crystal	system	method	remark	quadrupole coupling C_Q of ¹⁷O [MHz]	field-gradient asymmetry η
amorphous Ga2O3	O atom (bonded to 2 Ga; 3.18 Å from the defect) at an O vacancy (charge +2; the missing O was bonded to 3 Ga; nearest metals Ga at 1.6 Å, Ga at 2.5 Å, Ga at 2.7 Å, Ga at 3.2 Å and Ga at 3.3 Å)	r2SCAN	such values missed their lab check; a learned potential made the glass	-6.10	0.51
amorphous Ga-Zn oxide (Ga:Zn = 1:1)	O atom (bonded to 3 Ga; 3.72 Å from the defect) at interstitial H (charge +1; as a hydroxyl; nearest metals Zn at 2.4 Å, Ga at 2.4 Å, Zn at 2.4 Å, Ga at 2.6 Å and Zn at 3.0 Å)	r2SCAN	such values missed their lab check; a learned potential made the glass	5.40	0.19